Simulation summary

gaseous ZnCl2(NCMe)⁻, doublet, in loosely held pieces, anion of: (acetonitrile)dichlorozinc / ωB97X-D3(BJ) / shortest zinc–chlorine distance 2.284 Å / d(Zn–N) 6.759 Å